{"formula": "PbCu₂O₃", "sg": "Cmmm", "case": "lattice fixed to that of BaCu₂O₃", "xc": "DFT (LDA)", "remark": "without LO-TO splitting", "highest-frequency Γ mode without LO–TO splitting [cm^-1]": 629}
{"formula": "KCaBiI₆", "sg": "P312", "case": "+1.6% equibiaxial strain in (0001), other strain components zero", "xc": "DFT (r2SCAN)", "remark": "without LO-TO splitting", "highest-frequency Γ mode without LO–TO splitting [cm^-1]": 170}
{"formula": "NbAu₅", "sg": "Cmmm", "xc": "DFT (PBEsol)", "remark": "without LO-TO splitting", "highest-frequency Γ mode without LO–TO splitting [cm^-1]": 170}
{"formula": "ScPtAu", "sg": "I4mm", "xc": "PET-OMat-S (machine-learned potential)", "remark": "without LO-TO splitting", "highest-frequency Γ mode without LO–TO splitting [cm^-1]": 207}
{"formula": "Cu₂HgPbS₄", "sg": "I4̄2m", "case": "lattice fixed to that of Cu₂HgGeS₄", "xc": "DFT (r2SCAN)", "remark": "without LO-TO splitting", "highest-frequency Γ mode without LO–TO splitting [cm^-1]": 351}
{"formula": "HfTeSe", "sg": "C2/m", "xc": "rVV10", "remark": "without LO-TO splitting", "highest-frequency Γ mode without LO–TO splitting [cm^-1]": 193}
{"formula": "NiAs-type vanadium monosulfide", "sg": "P6₃/mmc", "xc": "SevenNet-0 (machine-learned potential)", "remark": "without LO-TO splitting", "highest-frequency Γ mode without LO–TO splitting [cm^-1]": 373}
{"formula": "CuY₂ScN", "sg": "P4/mmm", "xc": "PET-OMAD-S (machine-learned potential)", "remark": "without LO-TO splitting", "highest-frequency Γ mode without LO–TO splitting [cm^-1]": 491}